1. AgLaTe (space group P4/nmm, #129), uniaxial strain ε = -1.5% along [100]: PET-MAD-S 1.6 (machine-learned potential) atomic volume 30 Å^3/atom
2. CdF4Tl2 (space group I4/mmm, #139): rev-vdW-DF2 atomic volume 19 Å^3/atom
3. Co2Mg2O5Zn (space group Imm2, #44): r²SCAN+rVV10 atomic volume 12 Å^3/atom
4. Br2ClIPb2 (space group Pm, #6): optPBE-vdW atomic volume 38 Å^3/atom
5. Fe2MgO3 (space group C2/m, #12): r²SCAN+rVV10 (remark: not the ground state) atomic volume 10 Å^3/atom
6. niobium monohydride (space group Cccm, #66): PBEsol atomic volume 10 Å^3/atom
7. Br4Cl2Rb2Zr (space group C2/m, #12): PET-MAD-S 1.6+D3(BJ) (machine-learned potential) atomic volume 31 Å^3/atom
8. CdMg3S4 (space group Cmmm, #65): r²SCAN-L atomic volume 18 Å^3/atom